Simulation summary

According to GGA-PBEsol, FeKSe₂ (C2/c) has a theoretical electronic band gap of 0.27 eV.